compound & space group & system & theory & remark & result \\
\hline
half-Heusler BiCoZr & - & +1% strain applied along the [110] axis & GGA-PBEsol & without LO-TO splitting & highest zone-center phonon 223 cm-1 \\
Al2GeSi & Cm & - & WC & - & volume 17.4 Å³/atom \\
YInSc$_2$N$_4$ & #99 & - & GGA-PBEsol & - & elastic constant C33 276.8 GPa; elastic constant C44 126.2 GPa; Poisson's ratio (Hill average) 0.231; longitudinal speed of sound in a polycrystal 7.624 km/s; transverse speed of sound in a polycrystal 4.509 km/s; elastic Debye temperature 643.0 K \\
scandium orthotantalate & #109 & - & r²SCAN & without LO-TO splitting & highest zone-center phonon 846 cm-1 \\
MgB2C2 & Pnnm & at 20 GPa & PET-MAD-S 1.6 (machine-learned potential) & - & mean lattice thermal conductivity at 300 K 69.89 W/(m K); mean lattice thermal conductivity at 300 K with a single isotope of each element 80.07 W/(m K) \\
MoW$_2$S$_3$Se$_3$ & #8 & - & rVV10 & - & calculated smallest direct gap 1.389 eV \\
AlGa$_2$N$_2$As & #156 & - & HSE & doubtful: it includes the strain energy of another functional's geometry & formation energy -0.42 eV/atom \\
InAuAg$_2$ & #216 & - & PBEsol+D3 & doubtful: it includes the strain energy of another functional's geometry & formation energy -0.12 eV/atom \\
Mg2ScAu & P4mm & - & PET-OMat-S (machine-learned potential) & - & elastic constant C44 42.39 GPa; Poisson's ratio (Hill average) 0.283; longitudinal speed of sound in a polycrystal 4.043 km/s; transverse speed of sound in a polycrystal 2.223 km/s; elastic Debye temperature 268.1 K \\
AgHf2Ti & P4/mmm & - & r²SCAN & - & density of states within about 0.2 eV of the Fermi level 0.857 states/eV per atom; mean Fermi velocity 2.636 10⁵ m/s \\
CaMgAgAuZn & C2221 & - & r²SCAN & - & lowest optical phonon at the zone centre (negative if imaginary) 36.34 cm⁻¹ \\
Mg$_2$Sc & #63 & - & HSE & without LO-TO splitting & highest zone-center phonon 260 cm-1 \\